First-principles data

Within r2SCAN, O4SiSn in No. 82 (+3% (001) biaxial strain) is found to have a volume of 18 Å³ per atom.
Ga6NP3Sb2 in No. 8 was studied in r2SCAN, where its mean distance from P to its 4 nearest neighbours equals 2.393 Å and its mean distance from N to its 4 nearest neighbours equals 2.091 Å.
cesium lead tribromide in No. 140 (+1.6% (110) biaxial strain) was studied in PBEsol, where its mean electronic relative permittivity equals 4.540 and its long-wavelength refractive index (mean over directions) equals 2.131.
Within LDA, PtNiCuAl3 in P4mm is found to have a density of states within about 0.2 eV of the Fermi level of 0.293 states/eV per atom.
Within LAK, LiLu2O6Ru in No. 14 (remark: doubtful: it includes the strain energy of another functional's geometry) is found to have a formation energy of -2.8 eV per atom.
Within r2SCAN, ZrIn2Ga in I4/mmm is found to have a lattice constant a of 4.107 Å, a lattice constant c of 9.781 Å, a density of 7.862 g/cm³ and a mean distance to the nearest neighbour of 2.904 Å.
AgKNbO4Rb in No. 82 was studied in r2SCAN, where its formation energy equals -2.0 eV per atom.
Within HSE06, AgMgSi2Sr in No. 119 is found to have a lowest optical phonon at the zone centre (negative if imaginary) of 100.1 cm⁻¹.
AlInZr6 in No. 123 was studied in PET-OMat-S (machine-learned potential), where its lowest optical phonon at the zone centre (negative if imaginary) equals 107.3 cm⁻¹.
Within r2SCAN, As3Ga3NSb in No. 38 is found to have a density of 5.538 g/cm³, a mean distance to the nearest neighbour of 2.285 Å, a lattice constant a of 3.873 Å, a lattice constant b of 7.798 Å, a lattice constant c of 11.31 Å and a mean distance from the Sb site to its 4 nearest neighbours of 2.667 Å.
Within MACE-MPA-0 (machine-learned potential), As2BaNbRh in No. 119 is found to have a lowest optical phonon at the zone centre (negative if imaginary) of 49.29 cm⁻¹.
AgAl3As2Te2 in P-4m2 (+0.8% biaxial strain in the (100) plane) was studied in r2SCAN (remark: doubtful), where its mean electronic relative permittivity equals 8.024 and its long-wavelength refractive index (mean over directions) equals 2.833.